DFT-r2SCAN predicts that Sc8Ni2Zn (C2/m) has an elastic constant (C46) of 5.9 GPa.
DFT-r2SCAN predicts that Ca3Ni8Pd (R-3m) has an elastic constant (C11) of 182 GPa, an elastic constant (C12) of 86.9 GPa, an elastic constant (C13) of 75.3 GPa, an elastic constant (C33) of 193 GPa, an elastic constant (C44) of 54.6 GPa and an elastic constant (C14) of 11.2 GPa.
r2SCAN+rVV10 gives C₁₄H₁₂CuN₄O₄ (P2₁/c) an elastic constant (C46) of 1.4 GPa.
r2SCAN+rVV10 predicts that AgSbTe (C2/m) has an elastic constant (C44) of 23.6 GPa, an elastic constant (C55) of 28.2 GPa, an elastic constant (C66) of 10.4 GPa, an elastic constant (C15) of 11.3 GPa, an elastic constant (C25) of -14.0 GPa and an elastic constant (C35) of 7.3 GPa.
r2SCAN+U gives K₃Fe₂O₄ (Fdd2) an elastic constant (C11) of 110 GPa, an elastic constant (C12) of 44.4 GPa, an elastic constant (C13) of 42.3 GPa, an elastic constant (C22) of 112 GPa, an elastic constant (C23) of 52.2 GPa and an elastic constant (C33) of 104 GPa.
DFT-r2SCAN gives IrGa2Sn (Cmcm) an elastic constant (C11) of 155 GPa, an elastic constant (C12) of 111 GPa, an elastic constant (C13) of 96.5 GPa, an elastic constant (C22) of 288 GPa, an elastic constant (C23) of 73.1 GPa and an elastic constant (C33) of 164 GPa.
DFT-r2SCAN gives CaBO₂(OH) (P2₁/c) an elastic constant (C11) of 110 GPa, an elastic constant (C12) of 56.1 GPa, an elastic constant (C13) of 57.5 GPa, an elastic constant (C22) of 197 GPa, an elastic constant (C23) of 56.9 GPa and an elastic constant (C33) of 113 GPa.
DFT-r2SCAN predicts that Ti₄Pd₂Zn₅ (P2/m) has an elastic constant (C44) of 24.4 GPa, an elastic constant (C55) of 61.2 GPa, an elastic constant (C66) of 11.2 GPa, an elastic constant (C15) of -2.3 GPa, an elastic constant (C25) of 0.8 GPa and an elastic constant (C35) of -1.6 GPa.
DFT-r2SCAN gives Sr₂OsO₅ (Pnma) an elastic constant (C44) of 62.3 GPa, an elastic constant (C55) of 59.0 GPa and an elastic constant (C66) of 55.4 GPa.
DFT-r2SCAN gives Li₂(BH₄)(NH₂) (R3̄) an elastic constant (C11) of 36.1 GPa, an elastic constant (C12) of 15.2 GPa, an elastic constant (C13) of 8.7 GPa, an elastic constant (C33) of 16.6 GPa, an elastic constant (C44) of 7.5 GPa and an elastic constant (C14) of -1.2 GPa.
r2SCAN+rVV10 predicts that C₁₂H₂₆S₂ (P1̄) has an elastic constant (C45) of -6.5 GPa, an elastic constant (C46) of -4.9 GPa and an elastic constant (C56) of 3.8 GPa.
r2SCAN+rVV10 predicts that Zn₃Sb₂(NH₃)₁₂S₈·2NH₃ (P1̄) has an elastic constant (C24) of 0.4 GPa, an elastic constant (C25) of 0.6 GPa, an elastic constant (C26) of -3.9 GPa, an elastic constant (C34) of 0.8 GPa, an elastic constant (C35) of 3.6 GPa and an elastic constant (C36) of -1.8 GPa.
DFT-r2SCAN predicts that LiAlCl₄ (lithium aluminium chloride) (P2₁/c) has an elastic constant (C46) of -0.1 GPa.
DFT-r2SCAN predicts that VRh₂Pt₆ (C2/m) has an elastic constant (C46) of -2.4 GPa.
DFT-r2SCAN predicts that YBi₂WO₈ (Cmmm) has an elastic constant (C44) of 65.5 GPa, an elastic constant (C55) of 34.2 GPa and an elastic constant (C66) of 17.8 GPa.
DFT-r2SCAN gives CdHPO₃ (cadmium phosphite) (R3̄) an elastic constant (C15) of 1.6 GPa.
r2SCAN+U gives MgFeP2O7 (P-1) an elastic constant (C45) of -12.7 GPa, an elastic constant (C46) of 4.8 GPa and an elastic constant (C56) of -4.2 GPa.
DFT-r2SCAN predicts that MgAl₂B₂₈ (P1) has an elastic constant (C11) of 404 GPa, an elastic constant (C12) of 80.7 GPa, an elastic constant (C13) of 77.3 GPa, an elastic constant (C22) of 408 GPa, an elastic constant (C23) of 89.1 GPa and an elastic constant (C33) of 465 GPa.
DFT-r2SCAN gives SrCuScTeS₂ (Cmcm) (remark: elastically unstable) an elastic constant (C11) of 136 GPa, an elastic constant (C12) of 32.7 GPa, an elastic constant (C13) of 14.6 GPa, an elastic constant (C22) of 72.2 GPa, an elastic constant (C23) of 18.0 GPa and an elastic constant (C33) of 91.1 GPa.
r2SCAN+U gives Y₂V₂O₇ (Fd3̄m) an elastic constant (C11) of 367 GPa, an elastic constant (C12) of 133 GPa and an elastic constant (C44) of 85.8 GPa.
r2SCAN+rVV10 gives La₇SiBi₂N₂ (I4/mmm) an elastic constant (C11) of 126 GPa, an elastic constant (C12) of 31.3 GPa, an elastic constant (C13) of 36.8 GPa, an elastic constant (C33) of 128 GPa, an elastic constant (C44) of 24.8 GPa and an elastic constant (C66) of 35.8 GPa.
DFT-r2SCAN gives Sr₆CuRu₂O₁₂ (C2/m) an elastic constant (C11) of 196 GPa, an elastic constant (C12) of 82.6 GPa, an elastic constant (C13) of 80.2 GPa, an elastic constant (C22) of 195 GPa, an elastic constant (C23) of 82.3 GPa and an elastic constant (C33) of 243 GPa.
DFT-r2SCAN gives Mg₂AgGa₅ (I4/mmm) (remark: elastically unstable) an elastic constant (C11) of 71.4 GPa, an elastic constant (C12) of 48.9 GPa, an elastic constant (C13) of 50.6 GPa, an elastic constant (C33) of 89.0 GPa, an elastic constant (C44) of 4.9 GPa and an elastic constant (C66) of -11.7 GPa.
DFT-r2SCAN gives NiBi₂ (C2/m) an elastic constant (C44) of 27.4 GPa, an elastic constant (C55) of 11.4 GPa, an elastic constant (C66) of 14.3 GPa, an elastic constant (C15) of -4.4 GPa, an elastic constant (C25) of -0.7 GPa and an elastic constant (C35) of -6.3 GPa.